Simulation summary

When orthorhombic Cu3SbSe4 [Fmm2] is calculated with r2SCAN meta-GGA, the density of states within about 0.4 eV of the Fermi energy is 0.336 states/eV per atom.